HSE06 gives a Ge vacancy near the interface of pseudomorphic Si0.5Ge0.5 on Si(001) (7.7 Å into the Si0.5Ge0.5 from interface 1, at a site bonded to 3 Ge + 1 Si) (remark: one site in one model; one charge is only metastable; a nearby site is lower; a lower state of another sort isn't counted; this method missed its lab check) a vertical trap level above E_V of Si0.5Ge0.5, charge state +1 → 0 of -0.21 eV, a Franck-Condon shift in the final state of the +1 → 0 charge transition of 0.18 eV and a mass-weighted structural difference between the equilibrium geometries in charge states +1 and 0 of 4.3 amu^½ Å.